According to r2SCAN+rVV10, tetragonal TmAgTe2 (remark: 4f levels left out) has a linear pressure coefficient of Eg of -22.2 meV/GPa, a calculated band gap volume deformation potential of 1.12 eV, a calculated hydrostatic deformation potential of the lowest direct gap (dE/d ln V) of 0.75 eV and an incompressibility K of 50.5 GPa.
As measured, NdVO4 (I41/amd) has a pressure slope of the gap of 11.2 meV/GPa (zircon, single crystal, 298 K, direct gap, up to 4.7 GPa, optical absorption). According to r2SCAN, NdVO4 [I41/amd] (remark: 4f levels left out) has a linear pressure coefficient of Eg of 8.6 meV/GPa, a calculated band gap volume deformation potential of -1.08 eV, a calculated hydrostatic deformation potential of the lowest direct gap (dE/d ln V) of -1.08 eV and an incompressibility K of 125 GPa.
At the r2SCAN+U level, ZnNi9O10 [P-1] shows a linear pressure coefficient of Eg of 27.1 meV/GPa, a calculated band gap volume deformation potential of -5.71 eV, a relative change in magnetic moment per unit volumetric strain, (dM/M)/(dV/V) of 0.12 and an incompressibility K of 211 GPa.
At the r2SCAN level, Hf2FePtSb2 [#122] shows a linear pressure coefficient of Eg of 7.3 meV/GPa, a calculated band gap volume deformation potential of -1.12 eV, a calculated hydrostatic deformation potential of the lowest direct gap (dE/d ln V) of -1.85 eV and an incompressibility K of 153 GPa.
At the r2SCAN level, Nd3CuGeS7 [#173] (remark: 4f levels left out) shows a linear pressure coefficient of Eg of -13.8 meV/GPa, a calculated band gap volume deformation potential of 0.95 eV, a calculated hydrostatic deformation potential of the lowest direct gap (dE/d ln V) of 0.43 eV and an incompressibility K of 69.2 GPa.
At the r2SCAN level, barium hydride nitride [#166] shows a linear pressure coefficient of Eg of -68.6 meV/GPa, a calculated band gap volume deformation potential of 2.40 eV, a calculated hydrostatic deformation potential of the lowest direct gap (dE/d ln V) of 1.39 eV and an incompressibility K of 35.0 GPa.
At the r2SCAN+U level, ZnFeGaO4 [#74] shows a linear pressure coefficient of Eg of -7.8 meV/GPa, a calculated band gap volume deformation potential of 1.49 eV, a calculated hydrostatic deformation potential of the lowest direct gap (dE/d ln V) of 1.47 eV, a relative change in magnetic moment per unit volumetric strain, (dM/M)/(dV/V) of 0.02 and an incompressibility K of 190 GPa.
At the r2SCAN+U level, cobalt(III) phosphate [#33] shows a linear pressure coefficient of Eg of 99.4 meV/GPa, a calculated band gap volume deformation potential of -0.47 eV, a calculated hydrostatic deformation potential of the lowest direct gap (dE/d ln V) of -0.47 eV, a relative change in magnetic moment per unit volumetric strain, (dM/M)/(dV/V) of -0.01 and an incompressibility K of 4.8 GPa.